Computed values

[DFT-r2SCAN] hexagonal WSi2 in P6222, Ru substituting for W, 1 in 9: length of lattice vector a = 4.576 Å, c = 6.602 Å, ⟨d⟩ from the doped site to its 10 NNs = 2.607 Å, relative variation of the volume per atom = -0.080 %
[DFT-r2SCAN] SrPdAg4 in #216, La substituting for Sr (La_Sr), 1 in 4: length of lattice vector a = 7.870 Å, ⟨d⟩ from the doped site to its 16 NNs = 3.208 Å, relative variation of the volume per atom = 0.988 %
[DFT-r2SCAN] MgPb2SnS4 in #2: length of lattice vector a = 4.049 Å, length of lattice vector b = 7.086 Å, c = 7.099 Å
[rVV10] PtCl2Br2 in #2: length of lattice vector a = 3.776 Å, length of lattice vector b = 5.633 Å, c = 5.816 Å
[DFT-r2SCAN] HfNb2VO8 in #65, P substituting for O (P_O) (next to 1 Hf and 2 Nb), 1 in 16: length of lattice vector a = 6.610 Å, length of lattice vector b = 7.244 Å, c = 6.245 Å, ⟨d⟩ from the doped site to its 3 NNs = 2.386 Å, relative variation of the volume per atom = 7.322 %
[DFT-r2SCAN] Y2RuNi3P4 in #115: length of lattice vector a = 3.970 Å, c = 9.212 Å
[DFT-r2SCAN] ordered Hf0.5Ti0.5TaO4 in #8: length of lattice vector a = 10.69 Å, length of lattice vector b = 3.873 Å, c = 8.044 Å
[DFT-r2SCAN] CdSnPAs in #24: length of lattice vector a = 6.000 Å, length of lattice vector b = 6.062 Å, c = 11.83 Å, ρ = 5.204 g cm⁻³, mean NN distance = 2.568 Å, average distance from Sn to its 4 nearest neighbors = 2.575 Å
[DFT-r2SCAN] Hf2NiGeSi in C2/m: length of lattice vector a = 9.718 Å, length of lattice vector b = 3.875 Å, c = 9.504 Å, ρ = 10.85 g cm⁻³, mean NN distance = 2.465 Å, cell angle beta (conventional cell) = 118.0 degrees
[DFT-r2SCAN] MoRh2Co in #139: length of lattice vector a = 3.800 Å, c = 7.471 Å, ρ = 11.10 g cm⁻³, mean NN distance = 2.664 Å, shortest interatomic distance d_min = 2.664 Å
[DFT-r2SCAN] W4MoO12 in #139, Ta substituting for W (Ta_W), 1 in 8: length of lattice vector a = 7.581 Å, c = 7.255 Å, ⟨d⟩ from the doped site to its 6 NNs = 1.970 Å, relative variation of the volume per atom = 0.302 %
[DFT-HSE06] Cs2PoCl2Br4 in #139: length of lattice vector a = 7.896 Å, c = 11.19 Å, ρ = 4.120 g cm⁻³, mean NN distance = 2.974 Å, shortest interatomic distance d_min = 2.605 Å